Calculated properties

When polar orthorhombic (Pca21) ZrO2 with Y on 12.5% of the cation sites and compensating vacancies on 3.12% of the O sites ((001) film at 0% biaxial strain, one quasi-random Zr28Y4O62 cell, single domain, axis 1 the long one and 3 along the polarization as counted from fluorite) is calculated with r2SCAN+rVV10 (remark: not checked against measurements; a more distorted form of the stress-free polar phase is lower), the effective piezoelectric coefficient d33,f of a clamped film along the film normal is -2.71 pm/V. We ran LDA on Ca-Si co-doped wurtzite GaN with 16.7% Ca and 16.7% Si on the cation sites ((0001) film at 0% biaxial strain, one quasi-random Ga32Ca8Si8N48 cell, single domain) (remark: the same calculation in r2SCAN+rVV10 missed its lab check) and found that its effective piezoelectric coefficient d33,f of a clamped film along the film normal is 3.06 pm/V. We ran GGA-PBEsol on polar orthorhombic (Pca21) ZrO2 with Ge on 6.25% of the cation sites and Sn on 6.25% of the cation sites (stress-free, one quasi-random Zr28Ge2Sn2O64 cell, single domain, axis 1 the long one and 3 along the polarization as counted from fluorite) (remark: not checked against measurements) and found that its effective piezoelectric coefficient d33,f of a clamped film along c is -6.67 pm/V.